Calculated properties

| formula | system | functional | remark | result |
|---|---|---|---|---|
| amorphous SiO2 with 4.1 OH per nm² | band of the bend of CH bonded to two C and Hf (mixed with the C-C stretch of CH bonded to two C and Hf; the 4th highest in wavenumber of 6 such; 2 modes per cell) at the reacting site after the step O-H* + O-Hf(C5H5)(NMe2)2* → (O)2Hf(C5H5)(NMe2)* + HNMe2 (earlier: HfCp(NMe2)3 binds at O-H and loses NMe2 as HNMe2), 1.5 nm² cell | rev-vdW-DF2 | not checked against measurements; one small patch, and a learned potential made the glass; the product may have lower forms | IR intensity per cell with the field normal to the surface 19 km/mol |
| (001) face of silicon (2×1 structure, rest of the surface covered with H) | band of the symmetric stretch of H bonded to B and Si (mixed with the antisymmetric stretch of H bonded to B and Si; one mode per cell) at the reacting site after the step B2H6(g) → BH3* + BH3(g) (at the two atoms of one dimer (bare Si and bare Si)), slab model with a cell area of 2.4 nm² | PBEsol | not checked against measurements; the product may have lower forms; rough, from few k-points | per-cell infrared absorption intensity summed over x and y in the surface plane 150 km/mol |